Compound, Symmetry, Case, Functional, Remark, Result
chalcopyrite BCuS2, -, "substitutional Rh on the Cu site, substitution level 1/8", HSE06, -, calculated electronic gap between occupied and empty levels 1.158 eV
Hg2ZnS2Se, Cm, "P substituting for S (site 4 of 4), 1 in 12", HSE06, "doubtful: a missing or small moment may come from starting with too little spin, or none", calculated electronic gap between occupied and empty levels 0.000 eV
zinc-blende HgSe, F-43m, "B substituting for Hg, 25% B", HSE06, -, calculated electronic gap between occupied and empty levels 0.000 eV
LaMoO4F, C2/m, "N substituting for O (site 1 of 3), 1 in 16", PBEsol0, -, calculated electronic gap between occupied and empty levels 3.003 eV; cell spin magnetic moment 1 μB; highest spin magnetic moment among all atomic sites 0.572 μB